Computed values

Q: What does r2SCAN+D3(BJ) give for a 2D form of ordered Zr0.25Ti0.75Te2 [R-3m] (1-layer-thick film)?
A: The mean distance to the closest neighbouring atom is 2.790 angstrom, the distance between the outermost atomic planes is 3.487 angstrom and the a is 7.649 angstrom.

Task: estimate the HSE06 result for a (11-20) slab of ordered ZnS0.75Te0.25 [R3m] (5.9-Å-thick slab).
Answer: mean distance to the closest neighbouring atom 2.332 angstrom, separation of the film's two opposite outermost atomic planes 4.824 angstrom and smallest interatomic separation 2.264 angstrom

Q: What does r2SCAN give for a (110) slab of Hf3SiC [Cmcm] (6.5-Å-thick slab)?
A: The mean distance to the closest neighbouring atom is 2.270 angstrom, the separation of the film's two opposite outermost atomic planes is 5.368 angstrom and the smallest interatomic separation is 2.073 angstrom.

Q: What does HSE06 give for the (100) surface of Ga5As4Sb [I-4m2] (8.1 Å film)?
A: The mean distance to the closest neighbouring atom is 2.464 angstrom, the separation of the film's two opposite outermost atomic planes is 7.032 angstrom and the smallest interatomic separation is 2.425 angstrom.

Task: estimate the r2SCAN result for a (10-10) slab of SnY2C [P63/mmc] (6.2-Å-thick slab).
Answer: mean distance to the closest neighbouring atom 2.546 angstrom, separation of the film's two opposite outermost atomic planes 5.462 angstrom and smallest interatomic separation 2.350 angstrom

Q: What does r2SCAN give for the (110) surface of CuAuSn [F-43m] (4.3 Å film)?
A: The mean distance to the closest neighbouring atom is 2.603 angstrom, the separation of the film's two opposite outermost atomic planes is 2.335 angstrom and the smallest interatomic separation is 2.581 angstrom.

Task: estimate the HSE06 result for a (11-20) slab of Al3InAs2Sb2 [R3m] (8.5-Å-thick slab).
Answer: mean distance to the closest neighbouring atom 2.546 angstrom, separation of the film's two opposite outermost atomic planes 7.162 angstrom and smallest interatomic separation 2.433 angstrom

Task: estimate the r2SCAN result for a (010) slab of YB2C [Pbam] (13.6-Å-thick slab).
Answer: mean distance to the closest neighbouring atom 1.811 angstrom, separation of the film's two opposite outermost atomic planes 13.09 angstrom and smallest interatomic separation 1.485 angstrom